Q: What does DFT-PBEsol give for the Ti₂Co₃Al₃ (112̄0) surface [R3m, #160] (t_film = 4.1 Å)?
A: The DOS within ~0.2 eV of EF is 1.081 states/eV per atom, the spin polarization around the Fermi energy is -31.96 % and the maximum spin magnetic moment on a single atom is 1.827 μB.

Task: estimate the DFT-r2SCAN result for Mn at the Fe position (8-fold site) in xifengite (Fe₅Si₃) (1 out of 20).
Answer: DOS within ~0.4 eV of EF 0.642 states/eV per atom, spin polarization around the Fermi energy -56.22 %, total magnetization of the cell 36.46 μB and maximum spin magnetic moment on a single atom 2.282 μB

Task: estimate the DFT-PBE result for In2GaPAs2 [Imm2].
Answer: V/N 26 Å^3/atom

Task: estimate the PBE+D3(BJ) result for a nanosheet of ScBi₂SbTe₆ [Cm, #8] (1 ML) (remark: doubtful).
Answer: ionization energy 5.0 eV